First-principles data

Within HSE06 hybrid DFT, the Cl_{i} defect in ordered GeSe0.25S0.75 (P-1, no. 2) (alloy with an ordered atomic arrangement) (remark: this charge state isn't settled) is found to have a nearest-neighbour Cl–Ge distance, charge state +1 of 2.11 angstrom and a nearest-neighbour Cl–Ge distance, charge state -1 of 2.21 angstrom.